Computed values

[PBEsol] AlCdY3S7 (space group P63), +0.75% biaxial strain in the (0001) plane: calculated min. direct gap = 2.179 eV
[r²SCAN+D4] 6H-silicon carbide (space group P63mc), -1.2% biaxial strain in the (11-20) plane: calculated min. direct gap = 3.529 eV [measured: unstrained SiC (cubic, F-43m): smallest direct gap = 6.0 eV (300 K)]